Simulation summary

a-InGaZnO₄ (cooling rate 270 K/ps), Zn atom (bonded to 5 O; 3.46 Å from the defect) at an O vacancy (charge 0; the missing O was bonded to 2 Ga and 1 Zn; nearest metals Zn at 1.6 Å, Ga at 1.8 Å, Ga at 1.8 Å, Zn at 3.2 Å and In at 3.4 Å)
functional: HSE06 on r²SCAN geometries
remark: such values missed their lab check; a learned potential made the glass
⁶⁷Zn NQCC (C_Q): -23.2 MHz